With r²SCAN+rVV10, we obtain for a (1-10)-oriented C22H18CuN10O14S4 surface [P-1] (terminated by O over half a plane of O2N2H2, H, C2O and N) an atom-projected moment m of the Cu atoms closest to the surface of 0.66 μ_B.

Calculations on a (0001)-oriented Ba2Sr6Ca3 surface [R-3m] (terminated by Sr over Ba) with r²SCAN yield a mean in-plane tensile surface stress of 0.1 N/m.

Calculations on Ba2SiS4 [Pnma] with r²SCAN+rVV10 yield a shortest Si–S bond length of 2.10 Å and a shortest Ba–S bond length of 3.09 Å.

Calculations on a (001)-oriented Rb2Gd4Cu4S9 surface [C2/m] (terminated by S over Gd, from the bulk band edges) with HSE06 yield a conduction band minimum below the vacuum level of 3.77 eV.